First-principles data

When Ti₂MnO₅ [Cc, #9] is calculated with Meep, on r2SCAN+U with the gap of HSE06, the extinction ratio of the wire grid at 193 nm is 49.2 dB and the WGP transmission T (λ = 193 nm) is 28 %.

When SnPbS₂(101̄4) surface [R3̄m, #166] is calculated with DFT-r2SCAN, the surface energy γ is 0.18 J m-2.

We ran DFT-r2SCAN on AlZn₂Sc₃B₁₂ [P6/mmm, #191] and found that its magnetic moment is 0.00 μB/atom.

When NaLaSn2(P2S6)2 [P1] (gap: HSE06, wavelength: 1550, thickness: 500) is calculated with r2SCAN with independent particles and HSE06's gap, where absorption reaches 1 per μm (remark: by direct transitions alone, 0.25 eV above the indirect gap), the optical absorption edge taken at α = 1 μm⁻¹ is 3.16 eV.

When WSb2O6 [Fmm2] is calculated with DFT-r2SCAN, the theoretical density is 6.81 g/cm^3, the energy above the lowest-energy combination of other phases is 17 meV per atom and the E_coh is 5.16 eV atom⁻¹. In the lab, WSb2O6 (tungstibite, P21212) shows a density of 6.9 g/cm³ (single crystal).

When WNa₂OF₆(110) surface [Cm, #8] is calculated with r2SCAN+U+rVV10, the surface energy γ is 0.29 J m-2.

When Ga₅Zn₂LiP₈H₄ [I4̄m2, #119] is calculated with r2SCANh, the calculated bandgap energy is 2.17 eV.

We ran r2SCAN+rVV10 on In₂Ir₄Ta₃Sb₃(100) surface [P4̄3m, #215] and found that its valence band maximum below the vacuum level is 4.52 eV.

We ran r2SCAN+rVV10 on the (103) surface of NaIn2S3 [Immm] and found that its surface energy γ is 0.41 J m-2.

We ran DFT-r2SCAN on NiH₂ [Fm3̄m, #225] and found that its average volume per atom is 5.4 Å^3/atom.

We ran r2SCAN+rVV10 on Pb₃GeTe₃S [R3m, #160] and found that its magnetic moment is 0.00 μB/atom.

We ran r2SCAN+U on Zn2Ni11O13 [Immm] and found that its theoretical density is 6.81 g/cm^3 and its energy above the lowest-energy combination of other phases is 18 meV per atom.